DFT results

## bare GaSb(110), reaction Bi (adatom) + Sb (top layer) → Bi (top layer) + Sb (adatom) (an adatom's exchange into the top layer), surface supercell of 1.58 nm²
transition-state theory on RPBE//r2SCAN+rVV10 results
remark: not checked against measurements
log10 k (k in s⁻¹) at 400 °C: 6.1
log10 k (k in s⁻¹) at 550 °C: 7.3
log10 k (k in s⁻¹) at 700 °C: 8.1

## amorphous InGaZnO4 with 6.9 OH groups/nm², surface Ga atom (bonded to 4 O; 4.7 Å below the adsorbate-free surface's top heavy atom) beside the adsorbed product of the step O-Mg(C5H5)* + H2O → O-Mg(OH)* + CpH (earlier: MgCp2 binds at O-H and loses Cp as CpH), at a coverage of 0.86/nm²
r2SCAN ΔSCF on r2SCAN+rVV10 geometries results
remark: its lab check passed, but had no case like this; one small patch, and a learned potential made the glass; the surface is metastable, as it has a lower form; the product may have lower forms
XPS chemical shift of Ga 2p3/2 from the substrate component: -0.22 eV
initial-state contribution to the substrate-referenced gallium 2p3/2 binding-energy shift: -0.31 eV
final-state (screening) contribution to the Ga 2p3/2 binding energy shift from the substrate line: 0.09 eV

## bare W(110) vs. amorphous Si3N4 (4.3 nm⁻² NH2, 4.3 nm⁻² NH), initial uptake of bis(tert-butylimido)bis(dimethylamido)molybdenum after the inhibitor bis(dimethylamino)dimethylsilane (100 Pa; a layer with a one-molecule gap in each cell wherever it stays), precursor partial pressure 10 Pa
transition-state theory on r2SCAN+rVV10 (no better than guessing on published processes) results
remark: this method missed its lab check on sticking probabilities; first steps on ideal surfaces, not a film's selectivity; one patch of a glass that a learned potential made; the slab has a lower form; this approach missed its lab check on selectivity; uptake on W(110) may be too high
log10(R_W(110)/R_Si3N4) for uptake at 150 °C: 4.6
log10(R_W(110)/R_Si3N4) for uptake at 250 °C: 5.5
log10(R_W(110)/R_Si3N4) for uptake at 350 °C: 6.0

## dissociation of adsorbed Ru(CH2) into Ru* and CH2* on Ru(0001)
RPBE//rev-vdW-DF2 results
remark: this method puts whole depositions too far uphill
reaction energy at infinite separation of the adsorbed species: -0.07 eV